First-principles data

PtPd3P (C2/m), +1% biaxial strain in the (001) plane; PET-MAD-S 1.6 (machine-learned potential); E_strain: 2.617 meV atom⁻¹; mean in-plane stress (negative in compression): 2.747 GPa